First-principles data

Compound & Symmetry & Case & Theory & Remark & Result \\
\hline
rhombohedral Li2RuNbO6 & R3, no. 146 & - & DFT-r2SCAN & - & incompressibility 136 GPa \\
B2 FeRh & Pm-3m, no. 221 & (2 1 0) surface plane & DFT-r2SCAN & - & work function 4.27 eV \\
monoclinic Sc3BSe6 & C2/m, no. 12 & - & r²SCAN+rVV10 & - & ΔE_f -1.45 eV per atom \\
triclinic Na3MgTaO5 & P-1, no. 2 & - & r²SCAN+rVV10 & - & atomic volume 11.1 Å³/atom \\
monoclinic BiRhRuO6 & Cc, no. 9 & - & r²SCAN+rVV10 & - & maximum magnetic moment on an individual atom 1.16 Bohr magnetons; magnetization 0.00 T; unsigned degree of spin polarisation at E_F 0.00 %; magnetic energy difference ΔE = E_other − E_FM (lowest-energy other order) -109 meV per magnetic atom \\
monoclinic Fe(SCN)2 & C2/m, no. 12 & - & DFT-HSE06 & - & computed minimum direct energy gap 3.35 eV \\
rhombohedral Zn4Be3Se7 & R3, no. 146 & - & r²SCAN+rVV10 & - & total magnetic moment per atom 0.00 μ_B/atom \\
tetragonal Li4CoFeS4 & P-42m, no. 111 & - & DFT-r2SCAN & - & density 2.71 g/cm3; formation energy with respect to competing phases 117 meV per atom; E_coh 3.76 eV per atom \\
monoclinic BiAsS3 & P2_1/c, no. 14 & - & r²SCAN+rVV10 & - & total magnetic moment per atom 0.00 μ_B/atom \\
monoclinic Sr4Ni2O7 & C2/m, no. 12 & - & DFT-r2SCAN & the magnetic order is undecided & maximum magnetic moment on an individual atom 0.93 Bohr magnetons; magnetization 0.13 T; unsigned degree of spin polarisation at E_F 6 %; magnetic energy difference ΔE = E_other − E_FM (lowest-energy other order) 0.0 meV per magnetic atom \\
orthorhombic CaMgGe2 & Pnma, no. 62 & - & DFT-r2SCAN & - & atomic volume 23.2 Å³/atom \\
tetragonal BeP2 & I4_1/amd, no. 141 & - & DFT-r2SCAN & - & total magnetic moment per atom 0.00 μ_B/atom \\